First-principles data

amorphous In-Ga mixed oxide with a molar In-to-Ga ratio of 1:5, Ga atom (bonded to 4 O at 1.83 to 1.91 Å), quenched, defect-free, sample ID 4 | r2SCAN with semicore states (remark: such values missed their lab check; a learned potential made the glass) | quadrupole coupling C_Q of ⁷¹Ga: -20.1 MHz
amorphous Ga-Zn mixed oxide with a molar Ga-to-Zn ratio of 5:1, Ga atom (bonded to 4 O at 1.81 to 1.88 Å) (the highest in coupling of 4 such), quenched, defect-free, sample ID 6 | LAK on r2SCAN geometries (remark: such values missed their lab check; a learned potential made the glass) | quadrupole coupling C_Q of ⁷¹Ga: 24.3 MHz